Simulation summary

PBEsol gives a neutral Sc-on-Pd antisite (ScPd) (site 2 of 2) in HfPd6Sc (#194) (32-atom cell) an average DOS within approximately ±0.4 eV of the Fermi level of 0.329 states/eV per atom.

r2SCAN gives a neutral Ag-on-Al antisite in Ag6GaAl (P4/mmm) (32-atom cell, from the pure elements) a formation energy E_f of 0.00 eV.

PBEsol gives Au8InPd2Sn (#2) an E_f of -0.16 eV/atom.

PBEsol gives AgGaSc2 (#123) an average DOS within approximately ±0.4 eV of the Fermi level of 0.763 states/eV per atom.

r2SCAN+rVV10 predicts that Lu3O12Sb3Te (#1) has a computed electronic band gap of 2.54 eV.

HSE06 predicts that a Bi atom occupying a Ta lattice site (BiTa) in CuAl2-type NiTa2 (#140) (1 in 16) has a ΔE_sub of 1.30 eV.

HSE06 predicts that CrSe6Ta2 (#12) has a net magnetization of 0.29 Bohr magnetons per atom.

r2SCAN predicts that CaSr2Zn9 (#12) has a computed electronic band gap of 0.00 eV.

r2SCAN predicts that a neutral Ga-site vacancy (VGa) (site 2 of 2) in BGaP2 (#156) (32-atom cell) (remark: doubtful: the moment doesn't fit the electron count, so bands are partly filled on this k-mesh) has a total magnetic moment per cell of 0.874 μB and a largest on-site spin moment of 0.075 μB.

MGGAC gives AgS4ScZr (#74) a directional harmonic mean hole mass ⟨1/m_h*⟩⁻¹ of 0.475 m₀.

PBEsol gives Cu substituting for Si in Mn5Si3-type Zr5Si3 (P63/mcm) (1 in 12) (remark: doubtful) a ΔE_sub of 2.37 eV.

SG4 predicts that a P atom occupying a N lattice site (PN) in C4NTi5 (#166) (1 in 4) (remark: doubtful: it includes the strain energy of another functional's geometry) has a ΔE_sub of 3.25 eV.

HSE06+D3(BJ) gives a neutral Zr-site vacancy (VZr) in TaTe8Zr3 (#166) (24-atom cell) an average DOS within approximately ±0.4 eV of the Fermi level of 0.357 states/eV per atom.

r2SCAN+D3(BJ) gives In4PdY5 (#123) a volume of 25.0 Å³ per atom.

rMS-RPBEl predicts that Hf2S3Se3Zr (#8) has a directional harmonic mean hole mass ⟨1/m_h*⟩⁻¹ of 0.670 m₀.

PBEsol+SOC gives the (110) surface of FeCo2Ni (P4mm) (3.5 Å film) a surface energy of 2.78 J m-2.

PBEsol gives As4HgMgPb2 (#5) a volume of 29.4 Å³ per atom.

PBEsol predicts that a (001) slab of InTe4Y5 (about 9 Å thick (on the ordered crystal's own axes)) has an E_vac − E_F of 3.29 eV.

r2SCAN predicts that the (100) surface of Na3Tl2Br5 (C2/m) (6.3 Å film) has a surface energy of 0.25 J m-2.

PBEsol+SOC gives the GeMnPt(11-20) surface (#187) (4.2 Å film) a surface energy of 1.44 J m-2.

HSE06 gives Co5Ni2 (#12) a computed electronic band gap of 0.00 eV.

optB88-vdW predicts that NaLi2AgIn2Ga2S8 (C2) has an E_f of -1.00 eV/atom.

r2SCAN predicts that the AgCo2Cu(100) surface (#139) (7.1 Å film) has an E_vac − E_F of 4.23 eV.

r2SCAN+rVV10 gives a neutral interstitial H atom (H_i) in C4CoHgN4S4 (#5) (28-atom cell) (remark: doubtful: it relaxed to a cell whose proportions differ from the given one's by over 8%) a total magnetic moment per cell of 5 μB and a largest on-site spin moment of 2.473 μB.